- TaLi₃Se₂Te₂ [Cm]: DFT-PBE (remark: doubtful: it includes the strain energy of another functional's geometry) energy difference ΔE with respect to the Cmm2 ordered configuration -0.015 meV/atom
- BeBrCl [Pbam]: DFT (LDA) electron effective mass m* 0.53 m_e